[r2SCAN] VHfO4 (space group P-42_1m, No. 113): electronic DOS in a window of about ±0.4 eV centered on the Fermi energy = 0.358 states/eV per atom, spin polarization near the Fermi level = 100 %, maximum spin magnetic moment on a single atom = 1.099 μB
[MACE-MPA-0 (machine-learned potential)] Ni6FeMn (space group Cmmm, No. 65): mean atomic volume = 11.3 Å^3/atom
[r2SCAN] Nb3W (space group R-3m, No. 166): electronic DOS in a window of about ±0.2 eV centered on the Fermi energy = 1.095 states/eV per atom, mean Fermi speed = 5.756 10⁵ m/s
[PBE] NbZr2N3 (space group I4/mmm, No. 139): electronic DOS in a window of about ±0.2 eV centered on the Fermi energy = 0.404 states/eV per atom
[LAK] GaAlNP (space group P3m1): mean atomic volume = 15.5 Å^3/atom
[PET-OMAD-S (machine-learned potential)] SnAg2Au (space group Pmm2, No. 25), biaxially strained by +0.8% in the (010) plane: mean atomic volume = 18.9 Å^3/atom
[PBE+D3(BJ)] In4GaP2Sb3 (space group R3m): B_0 = 51 GPa
[PBEsol] TaScO4 (space group P-4m2, No. 115), pressurized to 7.5 GPa (remark: doubtful): conduction-band effective mass = 0.63 m_0
[HSEsol] Pt2S3Se, isolated sheet: computed lowest direct band-gap energy E_dir = 2.595 eV
[r2SCAN] SbVC2, isolated sheet, under an in-plane biaxial strain of -1.2% (remark: doubtful): ionization potential = 6.11 eV
[PET-OMAD-S+D3(BJ) (machine-learned potential)] Mo2W2S7Te (space group P3m1, No. 156): elastic stiffness c44 = 26.72 GPa, Poisson's ratio (Hill) = 0.240
[PBE] W2ZnCdO8 (space group P2, No. 3), biaxially strained by +0.8% in the (100) plane: strain energy = 0.893 meV atom⁻¹, direction-averaged in-plane stress σ_ip (positive for tension) = 1.426 GPa
[r²SCAN+rVV10] Hf3ZrO8 (space group Cmmm, No. 65): G_VRH = 105.5 GPa, Hill-averaged Young's modulus = 274.1 GPa, Poisson's ratio (Hill) = 0.300, longitudinal acoustic velocity (polycrystalline average) = 6.658 km/s, transverse wave speed c_T in a polycrystalline solid = 3.561 km/s
[rVV10] MgGe2ZrO5 (space group P3m1): computed lowest direct band-gap energy E_dir = 1.062 eV
[r2SCAN] Bi2RuFeO6 (space group P4/mmm): net spin moment = 0.62 μB per atom
[PET-OMat-S (machine-learned potential)] GeTiO4 (space group F-43m, No. 216), biaxially strained by -3% in the (001) plane: mean atomic volume = 22.8 Å^3/atom